Crystal  Space group  Functional  Lattice constant a [Å]  Lattice constant b [Å]  Lattice constant c [Å]
Sr4SbBr5  No. 12  HSE  19.67  4.650  9.035